DFT results

compound & symmetry & system & functional & remark & highest phonon wavenumber at q = 0 (without LO–TO splitting) [1/cm] \\
\hline
BiORbTe & R3m & - & GGA-PBEsol & without LO-TO splitting & 261 \\
BrCaNSr & R-3m & - & PET-OMAD-S+D3(BJ) (machine-learned potential) & without LO-TO splitting & 493 \\
anti-CdI2-type tantalum hemicarbide & - & +0.8% (11-20) biaxial strain & r2SCAN meta-GGA & without LO-TO splitting & 655 \\
CaMg2O8P2 & P-3 & - & r2SCAN meta-GGA & without LO-TO splitting & 1197 \\
MgSe5Te2Zn6 & R3m & - & MACE-MPA-0 (machine-learned potential) & without LO-TO splitting & 310 \\
B4BiP2Sb & P-4m2 & - & r2SCAN meta-GGA & without LO-TO splitting & 706 \\
ordered WS0.75Se1.25 & P3m1 & - & r2SCAN+D3(BJ) & without LO-TO splitting & 422 \\
Hg6S3SnTe4 & Cm & - & PET-MAD-S 1.6 (machine-learned potential) & without LO-TO splitting & 312 \\